formula	case	method	remark	result
Pt on Zr's site in amorphous Zr41Si11N48	mean over sites	PBEsol on r2SCAN geometries	not checked against measurements; a learned potential made the glass	substitution energy (against bulk Pt and bulk Zr) 3.12 eV
Ir in place of one Pd atom 4.5 Å below the Pd(111) surface	-	rev-vdW-DF2	this method missed its lab check on pure metals	substitution energy (Ir taken from solid Ir, Pd returned to solid Pd) 0.36 eV
substitutional Pd on the Ti site in amorphous Ti42Si8N50	averaged over sites	r²SCAN	not checked against measurements; a learned potential made the glass	substitution energy (against bulk Pd and bulk Ti) 2.59 eV
Pt in place of one Ti atom 0.8 Å below the Si/Ti-terminated TiSi(210) surface	axes b < c < a	rev-vdW-DF2	this method missed its lab check on pure metals	substitution energy (Pt taken from solid Pt, Ti returned to solid Ti) 0.65 eV; segregation energy (from the like site 5.1 Å deep, negative if this site is favored) -1.09 eV
Ir substituting for one Rh atom in the outermost plane of stepped Rh(211)	-	rev-vdW-DF2	this method missed its lab check on pure metals	substitution energy (Ir taken from solid Ir, Rh returned to solid Rh) 0.27 eV; segregation energy (from the like site 4.5 Å deep, negative if this site is favored) 0.35 eV
Sb in place of one Ti atom 4.5 Å below the Si-terminated C49-TiSi2(021) surface	axes a < c < b	rev-vdW-DF2	this method missed its lab check on pure metals; the real surface would probably be partly covered by its own adatoms; metastable, as a structure with a displaced host atom lies over 1 eV lower	substitution energy (Sb taken from gaseous SbH3 minus 3/2 H2, Ti returned to solid Ti) 4.07 eV
Ni-terminated δ-Ni2Si(100) with Nb substituted for one Ni atom 3.8 Å below the surface	b < a < c setting	rev-vdW-DF2	this method missed its lab check on pure metals; the clean slab may be magnetic; a whole plane shifted sideways, so it may depend on the slab's size	substitution energy (Nb taken from solid Nb, Ni returned to ferromagnetic solid Ni) 1.24 eV
substitutional Au on the Pd site in amorphous Pd80Si20	averaged over sites	RPBE on r2SCAN geometries	not checked against measurements; a learned potential made the glass	substitution energy (against bulk Au and bulk Pd) 0.41 eV